When a neutral Rh vacancy in YRh2Zn3 (P6/mmm) (36-atom cell, from the pure elements) is calculated with r2SCAN+rVV10+SOC (remark: doubtful: it includes the strain energy of another functional's geometry), the formation energy is 1.62 eV.
We ran PBEsol on a neutral Te vacancy (V_Te) (next to 1 Cd, 2 Pb and 3 Sn) in PbCdSn₂Te₄ (P2/m, monoclinic) (32-atom supercell, referenced to the pure elements) and found that its formation energy is 1.86 eV.
When a neutral Al vacancy in AlBN2 (P-4m2) (32-atom cell, from the pure elements) is calculated with LDA (remark: doubtful: it includes the strain energy of another functional's geometry), the formation energy is 7.70 eV.
We ran r2SCAN on the neutral N interstitial (Nᵢ) in NbCo₉Al₂ (P4/mmm, tetragonal) (48-atom supercell, referenced to the pure elements) (remark: doubtful: it includes the strain energy of another functional's geometry) and found that its formation energy is -0.37 eV.
When neutral Cs on the Rb site (Cs_Rb) in CsRbHgSn (Amm2, orthorhombic) (32-atom supercell, referenced to the pure elements) is calculated with HSE06 (remark: doubtful: it includes the strain energy of another functional's geometry), the formation energy is -0.05 eV.
We ran MACE-MPA-0 (machine-learned potential) on a neutral Ga vacancy (site 4 of 5) in Ga5AlP3Sb3 (Pmm2) (24-atom cell, from the pure elements) and found that its formation energy is 3.42 eV.
We ran SCAN on a neutral Mo vacancy (V_Mo) in Zr₂MoGe₆ (C222, orthorhombic) (36-atom supercell, referenced to the pure elements) (remark: doubtful: it includes the strain energy of another functional's geometry) and found that its formation energy is 2.50 eV.
When neutral Sb on the Pd site (Sb_Pd) (site 2 of 3) in Sr₃Pd₄Sb₄ (Pmmm, orthorhombic) (33-atom supercell, referenced to the pure elements) is calculated with rev-vdW-DF2 (remark: doubtful: it includes the strain energy of another functional's geometry), the formation energy is 1.47 eV.
We ran r2SCAN+rVV10 on a neutral Ni vacancy (V_Ni) (site 3 of 3) in Ni₃Si (I4/mmm, tetragonal) (supercell of 32 atoms, under nickel-rich conditions) (remark: doubtful: it includes the strain energy of another functional's geometry) and found that its formation energy is 1.06 eV.
When a neutral O vacancy (site 1 of 2) in Sr2AlNbO6 (I4/m) (40-atom cell, from the pure elements) is calculated with r2SCAN (remark: doubtful), the formation energy is 6.98 eV.
When a neutral Ti vacancy (V_Ti) (site 4 of 4) in ordered Hf₀.₅Ti₄.₅Ge₃ (P312, trigonal) (32-atom supercell, referenced to the pure elements) is calculated with r2SCAN+SOC (remark: doubtful: it includes the strain energy of another functional's geometry), the formation energy is 2.38 eV.
When a neutral Ag interstitial (Agᵢ) in LaYAgZn (P4mm, tetragonal) (32-atom supercell, referenced to the pure elements) is calculated with r2SCAN, the formation energy is 1.34 eV.